First-principles data

The reaction [C2H5O]* + Mo(CO)6 → [C2H5O]Mo(CO)5* + CO at a full inhibitor layer of ethanol (bound by EtOH → C2H5O* + ½ H2; 6.7 per nm²) on bare TiN(100) surface (1.78 nm² cell, gas at 10 Pa) was studied in transition-state theory on rev-vdW-DF2//r2SCAN+rVV10 (remark: not checked against measurements; from a constrained structure, not a true saddle; its electronic state is in doubt; with estimated vibrations), where its base-10 logarithm of the unimolecular rate constant from the adsorbed state in s⁻¹ at 250 °C equals -32.0.
The reaction N-H* + Hf(NMe2)4 → N-Hf(NMe2)3* + HNMe2 (Hf(NMe2)4 = tetrakis(dimethylamido)hafnium) at a full inhibitor layer of octylphosphonic acid (bound by OctPO3H2 + NH2* → PC8H18O3* + NH3; 4.3 per nm²) on amorphous Si3N4 surface with 4.3 NH2 nm⁻² and 4.3 NH nm⁻² (1.16 nm² cell, gas at 10 Pa) was studied in transition-state theory on HSE06-D3(BJ)//r2SCAN+rVV10 (remark: not checked against measurements; from a constrained structure, not a true saddle; its edge-sharing tetrahedra may be unusually reactive; one patch of a glass that a learned potential made; other bonds change too; the slab has a lower form; with estimated vibrations), where its base-10 logarithm of the unimolecular rate constant from the adsorbed state in s⁻¹ at 250 °C equals -113.9.
Within transition-state theory on rev-vdW-DF2//r2SCAN+rVV10, the reaction Ru(tmm)(CO)3 → Ru(tmm)(CO)2* + CO* (Ru(tmm)(CO)3 = tricarbonyl(trimethylenemethane)ruthenium) at a full inhibitor layer of iodoethane (bound by EtI → C2H5* + I*; 2.7 per nm²), less one molecule per cell, on bare copper(111) (1.48 nm² cell, gas at 10 Pa) (remark: not checked against measurements; the inhibitors move aside, over an unknown barrier; with estimated vibrations) is found to have a base-10 logarithm of the unimolecular rate constant from the adsorbed state in s⁻¹ at 250 °C of 8.0, a log10 of the reverse rate constant in s⁻¹ at 250 °C of 7.1 and a log₁₀ of the forward reaction rate per surface site (s⁻¹) at 250 °C, back reaction ignored of -0.5.
Within transition-state theory on rev-vdW-DF2//r2SCAN+rVV10, the reaction N-H* + HfCl4 → N-HfCl3* + HCl at a full inhibitor layer of aniline (bound by aniline + NH2* → C6H6N* + NH3; 3.8 per nm²), less one molecule per cell, on aminated monoclinic HfO2(001), with 3.8 bridging NH2 and 3.8 bridging OH per nm² (1.06 nm² cell, gas at 10 Pa) (remark: not checked against measurements; the slab has a lower form; with estimated vibrations) is found to have a base-10 logarithm of the unimolecular rate constant from the adsorbed state in s⁻¹ at 250 °C of 0.1.
Within transition-state theory on optB88-vdW//r2SCAN+rVV10, the reaction Si-H* + MoCl5 → Si-Cl* + MoHCl4 at a full inhibitor layer of butanethiol (bound by BuSH + NH2* → C4H9S* + NH3; 3.4 per nm²) on silicon (100)-(2×1) surface in which every dimer carries one NH2 group and one hydrogen atom (NH2 always on the same side of the row) (1.18 nm² cell, gas at 10 Pa) (remark: not checked against measurements; from a constrained structure, not a true saddle; the true top may be higher; with estimated vibrations) is found to have a base-10 logarithm of the unimolecular rate constant from the adsorbed state in s⁻¹ at 400 °C of 6.8, a log10 of the reverse rate constant in s⁻¹ at 400 °C of 9.3 and a lg of the reactive collision probability at the surface at 400 °C of -4.4.
The reaction MoO2Cl2 → MoO2Cl2* (in which the surface's Ge-Ge bond parts) on Ge(100)-(2×1), with one H on each dimer atom (1.28 nm² cell, gas at 10 Pa) was studied in transition-state theory on optB88-vdW//r2SCAN+rVV10 (remark: r2SCAN+rVV10 missed its lab check on sticking probabilities; its electronic state is in doubt; with estimated vibrations), where its base-10 logarithm of the unimolecular rate constant from the adsorbed state in s⁻¹ at 250 °C equals 0.2.
Within transition-state theory on optB88-vdW//r2SCAN+rVV10, the reaction O-[C3H9Si]* + MoCl5 → O-MoCl4* + [C3H9Si]Cl at a full inhibitor layer of (dimethylamino)trimethylsilane (bound by SiMe3(NMe2) + H* → SiC3H9* + C2H7N; 2.5 per nm²) on hydroxylated SiO2(101) in the α-cristobalite phase with 4.9 single (Q³) silanol sites per nm² (1.63 nm² cell, gas at 10 Pa) (remark: not checked against measurements; a higher saddle may lie on the way; with estimated vibrations) is found to have a base-10 logarithm of the unimolecular rate constant from the adsorbed state in s⁻¹ at 400 °C of -12.1.
The reaction Mn(EtCp)2 → Mn(EtCp)* + EtCp* (Mn(EtCp)2 = bis(ethylcyclopentadienyl)manganese) on bare ruthenium(0001) (1.01 nm² cell, gas at 10 Pa) was studied in transition-state theory on rev-vdW-DF2//r2SCAN+rVV10 (remark: this method missed its lab check on sticking probabilities; crowded by its periodic images; from a constrained structure, not a true saddle; the adsorbed molecule has a nearly broken bond; with estimated vibrations), where its base-10 logarithm of the unimolecular rate constant from the adsorbed state in s⁻¹ at 250 °C equals 7.8.
The reaction O-[C5H13O2Si]* + MoO2Cl2 → O-MoO2Cl* + [C5H13O2Si]Cl at a full inhibitor layer of trimethoxy(propyl)silane (bound by Si(nPr)(OMe)3 + H* → SiC5H13O2* + CH4O; 2.0 per nm²) on a-WO3 surface (4.1 OH nm⁻²) representing the native oxide of tungsten (1.46 nm² cell, gas at 10 Pa) was studied in transition-state theory on ωB97M-V//r2SCAN+rVV10 (remark: not checked against measurements; an unconfirmed saddle; one patch of a glass that a learned potential made; with estimated vibrations), where its base-10 logarithm of the unimolecular rate constant from the adsorbed state in s⁻¹ at 400 °C equals -1.8.
The reaction HfCp2Cl2 → C10H9Cl2Hf* + H* (by C-H scission; HfCp2Cl2 = dichlorobis(cyclopentadienyl)hafnium) at a full inhibitor layer of butanethiol (bound by BuSH → C4H9S* + ½ H2; 6.1 per nm²) on bare tungsten(110) (1.48 nm² cell, gas at 10 Pa) was studied in transition-state theory on rev-vdW-DF2//r2SCAN+rVV10 (remark: not checked against measurements; from a constrained structure, not a true saddle; the inhibitors move aside, over an unknown barrier; with estimated vibrations), where its base-10 logarithm of the unimolecular rate constant from the adsorbed state in s⁻¹ at 250 °C equals -56.2.
The reaction Mo(CO)6 → Mo(CO)5* + CO* at a full inhibitor layer of 3-hexyne (bound by hexyne → C6H9* + ½ H2; 3.3 per nm²), less one molecule per cell, on bare molybdenum(110) (1.54 nm² cell, gas at 10 Pa) was studied in transition-state theory on optB88-vdW//r2SCAN+rVV10 (remark: not checked against measurements; from a constrained structure, not a true saddle; other bonds change too; the inhibitors move aside, over an unknown barrier; the top may be a constrained point on the way into the layer; with estimated vibrations), where its base-10 logarithm of the unimolecular rate constant from the adsorbed state in s⁻¹ at 250 °C equals 10.1, its log10 of the reverse rate constant in s⁻¹ at 250 °C equals -12.6 and its lg of the reactive collision probability at the surface at 250 °C equals -3.8.
Within transition-state theory on HSE06-D3(BJ)//r2SCAN+rVV10, the reaction Ge-H* + MoOCl4 → Ge-Cl* + MoHOCl3 on Si0.5Ge0.5(100) with OH on the Si end and H on the Ge end of each dimer, placed on alternate sides of the row (1.22 nm² cell, gas at 10 Pa) (remark: r2SCAN+rVV10 missed its lab check on sticking probabilities; an electron probably moves on adsorption; one random arrangement of the alloy; with estimated vibrations) is found to have a base-10 logarithm of the unimolecular rate constant from the adsorbed state in s⁻¹ at 250 °C of 1.7.
Within transition-state theory on optB88-vdW//r2SCAN+rVV10, the reaction Hf(NMe2)4 → Hf(NMe2)3* + NMe2* (Hf(NMe2)4 = tetrakis(dimethylamido)hafnium) at a full inhibitor layer of butanethiol (bound by BuSH → C4H9S* + H*; 4.4 per nm²) on bare NiSi(010) surface, indexed in Pnma with b as the shortest axis (1.13 nm² cell, gas at 10 Pa) (remark: not checked against measurements; crowded by its periodic images; from a constrained structure, not a true saddle; the slab has a lower form; with estimated vibrations) is found to have a base-10 logarithm of the unimolecular rate constant from the adsorbed state in s⁻¹ at 250 °C of -35.7.
The reaction [C4H9O3P]* + HfCl4 → Cl* + [C4H9O3P]HfCl3* at a full inhibitor layer of butylphosphonic acid (bound by BuPO3H2 → PC4H10O3* + H*; 2.8 per nm²), less one molecule per cell, on wurtzite CoO(0001) with 5.7 bridging OH per nm² (a model of cobalt's native oxide) (1.40 nm² cell, gas at 10 Pa) was studied in transition-state theory on optB88-vdW//r2SCAN+rVV10 (remark: not checked against measurements; from a constrained structure, not a true saddle; this method nearly closes the oxide's gap; with estimated vibrations), where its base-10 logarithm of the unimolecular rate constant from the adsorbed state in s⁻¹ at 250 °C equals 2.4.
The reaction O-H* + MoO2Cl2 → O-MoO2Cl* + HCl at a full inhibitor layer of (dimethylamino)dimethyl(octyl)silane (bound by SiMe2(nOct)(NMe2) + H* → SiC10H23* + C2H7N; 2.7 per nm²), less one molecule per cell, on amorphous Al2O3 with 7.2 OH per nm² (1.11 nm² cell, gas at 10 Pa) was studied in transition-state theory on ωB97M-V//r2SCAN+rVV10 (remark: not checked against measurements; from a constrained structure, not a true saddle; one patch of a glass that a learned potential made; the slab has a lower form; the top may be a constrained point on the way into the layer; with estimated vibrations), where its base-10 logarithm of the unimolecular rate constant from the adsorbed state in s⁻¹ at 400 °C equals 10.6 and its lg of the reactive collision probability at the surface at 400 °C equals -2.8.
The reaction O-[C4H12NSi]* + Ru(EtCp)2 → O-Ru(EtCp)* + [C4H12NSi]EtCp (Ru(EtCp)2 = bis(ethylcyclopentadienyl)ruthenium) at a full inhibitor layer of bis(dimethylamino)dimethylsilane (bound by SiMe2(NMe2)2 + H* → SiC4H12N* + C2H7N; 2.0 per nm²), less one molecule per cell, on amorphous MoO3 with 4.1 OH per nm² (a model of molybdenum's native oxide) (1.46 nm² cell, gas at 10 Pa) was studied in transition-state theory on rev-vdW-DF2//r2SCAN+rVV10 (remark: not checked against measurements; from a constrained structure, not a true saddle; its electronic state is in doubt; one patch of a glass that a learned potential made; the adsorbed precursor is ionized, so this holds only at about one per cell; with estimated vibrations), where its base-10 logarithm of the unimolecular rate constant from the adsorbed state in s⁻¹ at 250 °C equals -19.0.